According to optB88-vdW, the (010) surface of CoNiCu [Imm2] (8.8 Å film) has a density of states within about 0.2 eV of the Fermi level of 1.264 states/eV per atom, a spin polarisation near the Fermi level of -76.08 % and a largest spin moment on one atom of 1.798 μB.

At the GGA-PBEsol level, the (001) face of lithium aluminate [P4_12_12] (4.7 Å thick layer) shows a surface energy of 1.70 J/m2.

According to r²SCAN+D3(BJ)-ATM, a Sn_In center (site 1 of 2) in Sc4In3N7 [C2/m] (sublattice concentration 1/6) has a substitution energy of 1.11 eV.

According to revPBE, V6FeNi [Pm-3] has a density of states within about 0.4 eV of the Fermi level of 1.039 states/eV per atom.